Calculated properties

compound  symmetry  case  functional  remark  result
monoclinic CaRuBi$_{2}$O$_{8}$  P2/m, no. 10  neutral antisite calcium on the bismuth sublattice (Ca$_{Bi}$), periodic cell with 24 atoms  DFT-LDA  -  DOS within ~0.4 eV of E$_{F}$ 0.363 states/eV per atom
pyrite-type ruthenia  -  hafnium replacing ruthenium (Hf$_{Ru}$), 1/8 substitution  BEEF-vdW  -  DOS within ~0.4 eV of E$_{F}$ 0.607 states/eV per atom
orthorhombic CaW$_{2}$B$_{6}$  Immm, no. 71  aluminum replacing boron (Al$_{B}$) (8-fold site), 1/18 substitution  r²SCAN+SOC  -  DOS within ~0.4 eV of E$_{F}$ 0.282 states/eV per atom
tetragonal TiTa$_{5}$Nb$_{2}$  I4/mmm, no. 139  neutral antisite niobium on the tantalum sublattice (Nb$_{Ta}$) (next to 8 Ta), periodic cell with 32 atoms  WC  -  DOS within ~0.4 eV of E$_{F}$ 1.436 states/eV per atom
tetragonal Fe$_{4}$Ir$_{2}$GaGe  P-4m2, no. 115  tin replacing gallium (Sn$_{Ga}$), 1/4 substitution  DFT (PBEsol)  -  DOS within ~0.4 eV of E$_{F}$ 0.629 states/eV per atom; spin polarization near the Fermi level -20.63 %; total magnetic moment per cell 38.67 μ_B; largest on-site spin moment 2.834 μ_B
hexagonal HfTaNb$_{4}$N$_{6}$  P-6m2, no. 187  bismuth replacing niobium (Bi$_{Nb}$) (site 1 of 2), Bi doping level: 25%  HSE06 hybrid DFT  -  DOS within ~0.4 eV of E$_{F}$ 0.222 states/eV per atom
Sc5Sb3S  P-31m  -  HSE06 hybrid DFT  -  DOS within ~0.4 eV of E$_{F}$ 0.528 states/eV per atom
CrRh2Se4  P-1  neutral Rh vacancy, 28-atom cell  r²SCAN+rVV10  -  DOS within ~0.4 eV of E$_{F}$ 0.275 states/eV per atom; spin polarization near the Fermi level 0.36 %; total magnetic moment per cell 0.340 μ_B; largest on-site spin moment 3.162 μ_B
monoclinic NbMoW$_{12}$Al$_{2}$  C2/m, no. 12  -  r2SCAN meta-GGA  -  DOS within ~0.4 eV of E$_{F}$ 0.550 states/eV per atom; alloy formation enthalpy from the R-3m parent compounds MoW$_{6}$Al and NbW$_{6}$Al -0.453 meV per atom
triclinic MgCoZn$_{11}$  P-1, no. 2  indium replacing zinc (In$_{Zn}$) (next to 1 Co, 2 Mg and 9 Zn), 1/22 substitution  HSE06 hybrid DFT  -  DOS within ~0.4 eV of E$_{F}$ 0.280 states/eV per atom
Mg6RhAg  I4/mmm  neutral Ag vacancy, 72-atom cell  r2SCAN meta-GGA  -  DOS within ~0.4 eV of E$_{F}$ 0.333 states/eV per atom
orthorhombic PtNi$_{5}$Al$_{6}$  Pmmm, no. 47  neutral aluminum vacancy (V$_{Al}$) (next to 6 Al and 8 Ni), periodic cell with 24 atoms  r²SCAN+rVV10  -  DOS within ~0.4 eV of E$_{F}$ 0.488 states/eV per atom
Ti3NbGe8  C222  -  r2SCAN meta-GGA  -  DOS within ~0.4 eV of E$_{F}$ 0.310 states/eV per atom
tetragonal Rh$_{2}$PdAl$_{3}$  P4/mmm, no. 123  gold replacing palladium (Au$_{Pd}$), 1/4 substitution  LAK  -  DOS within ~0.4 eV of E$_{F}$ 0.289 states/eV per atom
tetragonal La$_{7}$Bi$_{3}$N$_{2}$  I4/mmm, no. 139  neutral lanthanum vacancy (V$_{La}$) (site 3 of 3), periodic cell with 24 atoms  DFT (PBEsol)  -  DOS within ~0.4 eV of E$_{F}$ 0.713 states/eV per atom
tetragonal MgAu$_{5}$Cu$_{4}$  P4/mmm, no. 123  -  DFT (PBEsol)  -  DOS within ~0.4 eV of E$_{F}$ 0.288 states/eV per atom
Sc2CoGa  Fm-3m  neutral Co vacancy, 32-atom cell  HSE06 hybrid DFT  not the ground state  DOS within ~0.4 eV of E$_{F}$ 0.370 states/eV per atom; spin polarization near the Fermi level 4.54 %; total magnetic moment per cell 9.058 μ_B; largest on-site spin moment 1.901 μ_B
YZrAs  I4/mmm  neutral Zr vacancy, 30-atom cell  DFT (PBEsol)  -  DOS within ~0.4 eV of E$_{F}$ 0.821 states/eV per atom
trigonal TaNbMoP$_{3}$  P3m1, no. 156  hafnium replacing tantalum (Hf$_{Ta}$), 1/4 substitution  WC  -  DOS within ~0.4 eV of E$_{F}$ 0.353 states/eV per atom
VTaO4  I-4m2  Ti substituting for V, 1 in 5  DFT (PBEsol)  -  DOS within ~0.4 eV of E$_{F}$ 0.448 states/eV per atom; spin polarization near the Fermi level 85.47 %; total magnetic moment per cell 8.402 μ_B; largest on-site spin moment 1.606 μ_B
rhombohedral Mo$_{3}$S$_{3}$Br  R-3, no. 148  neutral molybdenum vacancy (V$_{Mo}$), periodic cell with 28 atoms  SOGGA11  -  DOS within ~0.4 eV of E$_{F}$ 0.434 states/eV per atom
orthorhombic Sr$_{2}$Zn$_{5}$Ge$_{3}$  Cmm2, no. 35  aluminum replacing zinc (Al$_{Zn}$) (next to 1 Ge and 4 Zn), 1/15 substitution  HSE06 hybrid DFT  -  DOS within ~0.4 eV of E$_{F}$ 0.196 states/eV per atom
SrLaPd2As2  P-3m1  K substituting for Sr, 1 in 4  DFT (PBEsol)  doubtful  DOS within ~0.4 eV of E$_{F}$ 0.393 states/eV per atom
monoclinic Co$_{3}$CuAl$_{4}$  P2/m, no. 10  -  HSE06 hybrid DFT  -  DOS within ~0.4 eV of E$_{F}$ 0.277 states/eV per atom